Calculated properties

## orthorhombic ThCuRbS3 (space group Cmcm)
r2SCAN+rVV10 results
remark: without LO-TO splitting
highest phonon wavenumber at q = 0 (without LO–TO splitting): 347 cm-1